DFT results

| compound | system | functional | remark | ¹¹⁵In NMR quadrupolar coupling parameter C_Q [MHz] | EFG asymmetry parameter η |
|---|---|---|---|---|---|
| amorphous indium-zinc oxide (2:1 In:Zn) | In atom (bonded to 5 O; 3.33 Å from the defect) at an O vacancy (charge +2; the missing O was bonded to 3 In; nearest metals In at 2.0 Å, In at 2.3 Å, Zn at 3.3 Å, In at 3.3 Å and In at 3.6 Å) | r²SCAN | such values missed their lab check, which had only other elements; a learned potential made the glass; the structure isn't a minimum in HSE06; includes a lasting rearrangement of the glass | -204 | 0.17 |